| Compound | Symmetry | Case | Theory | d(Co–Ga) for the 4 closest Ga atoms [Å] | Radial force constant kr between Co and each of its 4 nearest Ga neighbours [eV/Å²] | d(Co–As) for the 6 closest As atoms [Å] | Radial force constant kr between Co and each of its 6 nearest As neighbours [eV/Å²] |
|---|---|---|---|---|---|---|---|
| zinc-blende GaAs | F-43m | interstitial Co, charge +1, 2 unpaired electrons | PBEsol | 2.55 | 2.2 | 2.82 | 0.5 |